Ti3PbC2 [#194]
functional: r²SCAN
bulk modulus: 157 GPa

HgZn6O7 [#5]
functional: DD-RSH-CAM with spin-orbit coupling
computed band gap: 3.37 eV

Cr3Mn13Si6 [#99]
functional: r²SCAN
largest atomic moment: 3.63 μB
magnetisation: 0.17 T
size of the spin polarisation at Fermi level: 33 %

Ag2SnSeS2 [#36]
functional: r²SCAN+rVV10
bulk modulus: 53 GPa